PBE predicts that Cu2SSe (P3m1) has a volume of 19.0 Å³ per atom.
r²SCAN gives Re$_{3}$Nb (Cmmm) a density of 17.50 g/cm³, a mean distance to the nearest neighbour of 2.689 Å, a lattice constant a of 3.136 Å, a lattice constant b of 4.432 Å, a lattice constant c of 8.898 Å and a mean distance from the Re site to its first shell of neighbours of 2.854 Å.
In the lab, Si (Fd-3m) shows a shear modulus of 66.2 GPa, a Young's modulus of 162 GPa, a Poisson's ratio of 0.28 (diamond cubic, 300 K, (100) orientation) and a Knoop hardness of 1150 kgf/mm² (diamond, 300 K). GFN1-xTB (tight binding) predicts that silicon (Si) has a shear modulus (Hill average) of 47.07 GPa, a Young's modulus (Hill average) of 119.0 GPa, an energy relative to the C2/m structure of -86.29 meV/atom, a Poisson's ratio (Hill average) of 0.264 and a Vickers hardness (empirical estimate) of 7.108 GPa.
PBEsol gives YInN2 (P4/nmm) a volume of 13.5 Å³ per atom.
AM05 gives AlB2-type HfB2 (P6/mmm) (at 16 GPa) a resistivity times mean free path, ρλ (along c) of 22.75 10⁻¹⁶ Ω m².
In experiments on MoTe2 (1T', P21/m), the optical gap is 0.06 eV (monolayer, mechanically exfoliated, approximate, FTIR absorption). PBE+D3(BJ) gives MoTe2 (P21/m) (-1.6% biaxial strain in the (001) plane) a calculated band gap of 0.00 eV.
TPSS gives a sheet of SnBiInTe4 (+1.5% biaxial strain in its plane) an electron effective mass of 0.28 electron masses.
optB88-vdW predicts that PtRu$_{9}$ (P-6m2) (under an applied pressure of 4.5 GPa) has a density of states within about 0.2 eV of the Fermi level of 0.877 states/eV per atom.
PBEsol predicts that AgNb (Pm-3m) has a density of states within about 0.2 eV of the Fermi level of 0.845 states/eV per atom, a mean Fermi velocity of 3.652 10⁵ m/s and an energy relative to the Cmmm structure of 289.3 meV/atom.
PET-MAD-S 1.6 (machine-learned potential) gives MoGeSi (Pnma) (ε$_{biax}$ = +1.2% in the (001) plane) an energy relative to the unstrained cell of 5.627 meV/atom and a mean in-plane stress, positive in tension of 4.934 GPa.
LDA gives Sb2GaN3 (Cm) (on the lattice of In2GaN3) a density of states within about 0.4 eV of the Fermi level of 0.222 states/eV per atom.
PBEsol gives Cd$_{2}$Th (P6/mmm) a formation energy of -0.20 eV per atom.